Computed values

We ran MACE-MPA-0 (machine-learned potential) on La$_{2}$GaAlO$_{6}$ (space group R$\bar{3}$) and found that its lowest q = 0 optical phonon frequency ν$_{opt}$ (minus sign if imaginary) is 41.74 1/cm.